First-principles data

rhombohedral Bi2Te3 (space group No. 166), +2% biaxial strain in the (0001) plane, other dimensions held | GFN1-xTB (tight binding) | strain-induced change in total energy 9.063 meV per atom | ⟨σ∥⟩ (tension positive) 2.210 GPa